Computed values

formula, symmetry, case, functional, remark, "σp (direct multiphonon, 300 K, q = +1) [cm²]", "σp (direct multiphonon, 150 K, q = +1) [cm²]", "σp (direct multiphonon, 450 K, q = +1) [cm²]", direct multiphonon rate coefficient for hole capture at T = 300 K into the defect with initial charge q = +1 [cm³/s], Ea of the hole-capture cross-section σp(T) around 300 K (initial charge state q = +1) [eV]
hafnium zirconium oxide HfZrO4, Pc, "N_O defect, on the O site with 2 Hf + 1 Zr neighbours at a mean 2.11 Å, net spin 1 μB at charge +2 and 0 μB at charge +1, in a metastable form at charge +1", HSE06 + one-dimensional multiphonon theory, "the host also self-traps holes; such values missed their lab check badly, and real capture can be far faster", 6.2e-19, 6.1e-20, 2.6e-18, 4.6e-12, 0.09